Computed values

Calculations on a top Hf atom (originally bonded to 6 F) carrying 4 HCOO (the surface has 4 F fewer) on non-crystalline HfF4 (surface unit cell of 1.39 nm²) with r2SCAN+rVV10 (remark: one site of one small amorphous model) yield a q_Bader(Hf) of 2.87 e, a sum of the Bader charges of the ligands of -2.67 e, a displacement of the Hf atom toward the vacuum of 0.10 Å, a minimum bond length of the Hf atom to the surface of 2.10 Å and a remaining surface coordination of the Hf atom, ligands excluded of 3. With rev-vdW-DF2//r2SCAN+rVV10, we obtain for BH3 adsorbed on Si(100)-(2×1), with one H on each dimer atom (coverage 0.85 per nm², intact) (remark: not checked against measurements) an adsorption energy E_ads, with ½ E(B2H6) as the adsorbate reference of 0.20 eV. With scalar-relativistic PBE0, we obtain for an isolated pair of neutral Tc and Bi atoms (lowest electronic state found, relative to the separate atoms) (remark: not checked against measurements) an interaction energy ΔE_int at 0.9 Å of 479.2 eV, an interaction energy ΔE_int at 1 Å of 306.4 eV and an interaction energy ΔE_int at 1.1 Å of 200.7 eV. With DFT-r2SCAN, we obtain for a free-standing 1.08 nm thick (010) film of PtSi [Pnma] (6 atomic layers) a N(EF) of 0.342 states/(eV atom). Calculations on the ligand transfer F* + BBr3 → Br* + BFBr2, which hands Br to a top Al atom (originally bonded to 3 O and 3 F) on fluorinated α-Al2O3(0001), with 15.3 F per nm² (1.37 nm² cell) with rev-vdW-DF2//r2SCAN+rVV10 (remark: r2SCAN+rVV10 missed its lab check on barriers; a surface atom is also pulled from its site) yield an E(TS) − E(adsorbed state) of 2.63 eV, a transition-state energy relative to the separated reactants of 2.34 eV, a reverse barrier height referenced to the adsorbed products of 0.83 eV and a maximum energy climb along the path through desorption, from any state to a later one of 2.63 eV. With r2SCAN+rVV10, we obtain for Ti-doped antipolar orthorhombic Pbca Hf0.5Zr0.5O2 with 6.25% of the cation sites occupied by Ti (-1% biaxial strain relative to the polar phase's (001) plane, lowest-energy orientation for this phase, one Hf15Zr15Ti2O64 SQS cell) (remark: not checked against measurements) a ΔE relative to the polar Pca2_1 film of -20.2 meV per formula unit. Calculations on an O atom (bonded to 3 In and 1 Zn; 3.08 Å from the defect) at interstitial H (charge -1; as a hydroxyl; nearest metals Ga at 2.3 Å, Zn at 2.5 Å, Ga at 2.6 Å, In at 2.8 Å and In at 2.8 Å) in a-InGaZnO (In:Ga:Zn = 3:2:1) with DFT-r2SCAN (remark: not checked against measurements; a learned potential made the glass; metals trap two of the electrons, and in HSE06 such forms are almost never as stable as charge +1; includes a lasting rearrangement of the glass; without the cell's charged background, about 0.2 eV higher per unit of positive charge; with the core hole its sign may differ) yield an initial-state contribution to the O 1s binding energy shift from the average over O atoms in the defect-free film of 0.09 eV and an O 1s BE shift (initial state only, same atom, defective minus pristine) of -0.37 eV. Calculations on ZrCl4 on clean Cu2O(111) (intact molecule, surface coverage 0.81 nm^-2) with rev-vdW-DF2//r2SCAN+rVV10 (remark: not checked against measurements; partly dissociated, with a bond stretched by over 18%; the gap nearly closes, so it's sensitive to the cell and method; a bond of the surface opens) yield a ΔE_ads (negative means binding) of -3.35 eV. With rev-vdW-DF2, we obtain for CH2CHC(CCH)CHC adsorbed on Ru(10-15) (remark: this method missed its lab check) a formation energy relative to CH4(g) and H2(g) of 5.62 eV. With HSE06 ΔSCF on r2SCAN geometries, we obtain for an O atom (of a hydroxyl; neighbours Zn at 1.99 Å (which has 4 O), Zn at 2.19 Å (5 O), In at 2.28 Å (6 O); H at 0.969 Å; 0.97 Å from the defect) at interstitial H (charge -1; as a hydroxyl; nearest metals Zn at 2.4 Å, Zn at 2.5 Å, In at 2.7 Å, Zn at 2.8 Å and Zn at 3.3 Å) in a-InGaZnO (In:Ga:Zn = 1:1:2) (remark: a learned potential made the glass; metals trap two of the electrons, and in HSE06 such forms are almost never as stable as charge +1; includes a lasting rearrangement of the glass; without the cell's charged background, about 0.2 eV higher per unit of positive charge) an EB(O 1s) − ⟨EB(O 1s, defect-free film)⟩ of 1.75 eV. Calculations on NaAlGe [P4/nmm] (structure optimized with r2SCAN) with HSE06 + Boltzmann transport with a constant relaxation time (remark: the same calculation in r2SCAN missed its lab check on Hall coefficients for a constant mean free path; so anisotropic that a polycrystal's value can lie far from the mean) yield an ordinary Hall coefficient R0 at 295 K in a weak field parallel to a (negative for electron-like carriers) of 147 ×10⁻¹⁰ m³/C, a normal Hall coefficient at 295 K in a weak magnetic field parallel to c (negative for n-type conduction) of -70.7 ×10⁻¹⁰ m³/C and an orientation-averaged normal Hall coefficient at 295 K (low field, negative for n-type conduction) of 74.6 ×10⁻¹⁰ m³/C. Calculations on the reaction Cu(hfac)* + H* → Cu* + Hhfac* on Al-terminated θ-CuAl2(001) (Hhfac: hexafluoroacetylacetone (enol), hfac: hexafluoroacetylacetonate) with harmonic transition-state theory on r2SCAN+rVV10//rev-vdW-DF2 (remark: the same calculation in rev-vdW-DF2 missed its lab check on barriers; a lower path, on which other bonds change too, may exist) yield a 200 °C forward rate constant per site at unit coverages, log10(k/s⁻¹) of -4.1, a 300 °C forward rate constant per site at unit coverages, log10(k/s⁻¹) of -1.1 and a 400 °C forward rate constant per site at unit coverages, log10(k/s⁻¹) of 1.0.